Calculated properties

TiN(111), with a full layer of F in the places of the next N, recoil ejection of F from the surface, momentum imparted along the outward normal to F lying 0.02 Å below the uppermost atom and held to the surface by 3 F-Ti bonds, 0.93 nm² surface cell at 0 K
functional: r2SCAN
mean F–Ti anchoring bond length, pre-kick: 2.13 Å
Bader effective charge of the struck fluorine atom before momentum transfer: -0.78 e
mean Bader charge ⟨q_Ti⟩ of its bonding partners before the recoil: 1.74 e